Calculated properties

According to GGA-PBEsol, a neutral N vacancy (site 2 of 3) in AlGa<sub>2</sub>N<sub>3</sub> (space group Cmc2<sub>1</sub>) (24-site supercell) (remark: doubtful) has a net spin magnetic moment per cell of 0.180 μB and a maximum site-projected spin moment of 0.031 μB.
According to r²SCAN, a neutral P vacancy (site 2 of 2) in In4P2AsSb (space group R3m) (32-atom cell) (remark: doubtful) has a net spin magnetic moment per cell of 0.481 μB and a maximum site-projected spin moment of 0.059 μB.
At the r²SCAN level, Zn substituting for Au in rubidium auride (space group Pm-3m) (substituted fraction x = 1/16) (remark: doubtful) shows a net spin magnetic moment per cell of 0.250 μB and a maximum site-projected spin moment of 0.040 μB.
At the DFT-LDA level, Bi substituting for Ge in BeGeS<sub>3</sub> (space group R3m) (substituted fraction x = 1/7) (remark: doubtful) shows a net spin magnetic moment per cell of 0.002 μB and a maximum site-projected spin moment of 0.000 μB.
At the GGA-PBEsol level, a neutral F vacancy (next to 4 Cs and 2 Rb) in ordered Cs<sub>0.75</sub>Rb<sub>0.25</sub>F (space group Pm-3m) (32-site supercell) shows a net spin magnetic moment per cell of 1 μB and a maximum site-projected spin moment of 0.018 μB.
At the vdW-DF-cx level, Sb substituting for Te (site 3 of 3) in La4S3Te3 (space group Cm) (1 in 9) shows a net spin magnetic moment per cell of 1 μB and a maximum site-projected spin moment of 0.583 μB.
At the GGA-PBEsol level, a neutral Ca vacancy in CaF2 (space group Pnma) (24-atom cell) shows a net spin magnetic moment per cell of 2 μB and a maximum site-projected spin moment of 0.344 μB.
According to GGA-PBE, a neutral Al vacancy (4-fold site) in Al<sub>2</sub>GaInO<sub>6</sub> (space group Cm) (30-site supercell) has a net spin magnetic moment per cell of 3 μB and a maximum site-projected spin moment of 0.583 μB.